Calculations on Al₄SiC₄ (P6₃mc, #186) (compare: mixture) with BEEF-vdW yield a DFT formation energy E_form (BEEF-vdW) of -0.082 eV per atom, a Bayesian error estimate for the energy of formation (BEEF-vdW) of 0.203 eV per atom, an ensemble uncertainty of the reaction energy for formation from the competing phases of 4 meV/atom and an ensemble probability of stability against decomposition into its competing phases of 0.00 %.
Calculations on CsCl-type RuSi (Pm-3m) (compare: structure) with BEEF-vdW yield a DFT formation energy E_form (BEEF-vdW) of -0.622 eV per atom, a Bayesian error estimate for the energy of formation (BEEF-vdW) of 0.237 eV per atom, an uncertainty in the energy above the trial's reported lower-energy polymorph of 62 meV/atom and an ensemble probability of a negative energy relative to the trial's reported lower-energy structure of 52 %. Experimentally, RuSi (phase not stated) has a formation enthalpy of -84.5 kJ/mol (298 K).
With BEEF-vdW, we obtain for GdZrCu4Si4 (P4/mmm) (compare: mixture) a DFT formation energy E_form (BEEF-vdW) of -0.480 eV per atom, a Bayesian error estimate for the energy of formation (BEEF-vdW) of 0.131 eV per atom, an ensemble uncertainty of the reaction energy for formation from the competing phases of 6 meV/atom and an ensemble probability of stability against decomposition into its competing phases of 0.00 %.
Calculations on Li₃BiTe₃ (R-3, #148) (compare: mixture) with BEEF-vdW yield a DFT formation energy E_form (BEEF-vdW) of -0.695 eV per atom, a Bayesian error estimate for the energy of formation (BEEF-vdW) of 0.069 eV per atom, an ensemble uncertainty of the reaction energy for formation from the competing phases of 5 meV/atom and an ensemble probability of stability against decomposition into its competing phases of 0.00 %.